Computed values

Task: estimate the vdW-DF2 result for HfCuAl in No. 71 (lattice parameters set to HfCuZn values).
Answer: DOS within ~0.2 eV of EF 0.794 states/eV per atom

When AlP (F-43m) is measured, the electronic permittivity is 7.5 (300 K) and the refractive index is 2.95 (at the band-gap energy).
Q: What does LDA give for AlP in P42/mnm?
A: The lowest zone-center optical phonon frequency (negative if imaginary) is 40.79 cm⁻¹, the orientationally averaged electronic relative permittivity εr,∞ is 8.109, the static refractive index n(0) averaged over directions is 2.848 and the refractive index difference ne − no is -0.051.

Task: estimate the BEEF-vdW result for Zr2CN in No. 51.
Answer: atomic volume 13 Å³ per atom

Q: What does r²SCAN+D3(BJ)-ATM give for Rb4I3BrF4 in No. 38?
A: The lowest zone-center optical phonon frequency (negative if imaginary) is 31.60 cm⁻¹, the orientationally averaged electronic relative permittivity εr,∞ is 2.861 and the static refractive index n(0) averaged over directions is 1.691.